First-principles data

HSE06 hybrid DFT predicts that Mo$_{2}$Ga$_{3}$La$_{3}$O$_{12}$ (Ia-3d) has a maximum magnetic moment on an individual atom of 1.73 μ_B, a magnetisation μ$_{0M}$ of 0.00 T and an energy advantage of parallel spin alignment over the best alternative arrangement of -6 meV per magnetic atom.
r2SCAN meta-GGA gives Pt$_{7}$Co (Fm-3m) a maximum magnetic moment on an individual atom of 2.37 μ_B, a magnetisation μ$_{0M}$ of 0.46 T, an absolute value of the spin polarization at E$_{F}$ of 16 % and an energy advantage of parallel spin alignment over the best alternative arrangement of 45 meV per magnetic atom.